Computed values

| Formula | Space group | Theory | Result |
|---|---|---|---|
| Cu₂CeNaF₈ | I422, #97 | r2SCAN+U | average Bader volume of Na 8.2 Å3; average Bader volume of Ce 16.4 Å3; average Bader volume of Cu 10.5 Å3; average Bader volume of F 13.8 Å3 |
| alpha-Bi₂O₅Se | Aem2, #39 | r2SCAN+rVV10 | average Bader volume of Bi 18.4 Å3; average Bader volume of Se 17.6 Å3; average Bader volume of O 14.3 Å3 |
| IrU | Cmcm, #63 | r2SCAN | average Bader volume of U 19.6 Å3; average Bader volume of Ir 22.8 Å3 |
| SnAg₃ | P6̄m2, #187 | r2SCAN | average Bader volume of Ag 18.8 Å3; average Bader volume of Sn 21.9 Å3 |